Computed values

| formula | symmetry | case | method | work function [eV] |
|---|---|---|---|---|
| calcium iridium oxide (CaIrO4) | P2_1, #4 | (11-1) slab, O-terminated, with O, O and Ca beneath | r2SCAN | 5.9 |
| cobalt nickel silicide (CoNi3Si4) | Pm, #6 | (011) slab, terminated by 2 Si, with CoNi beneath | r2SCAN | 4.6 |
| Mn-Pd compound Mn7Pd9 | I4/mmm, #139 | (101) slab, Mn2Pd2-terminated, with 2 Pd beneath | r2SCAN | 4.1 |
| Zr7S12 | P-1 | (001) surface, ending in half a plane of Zr over 6 S and 6 Zr | r2SCAN | 4.1 |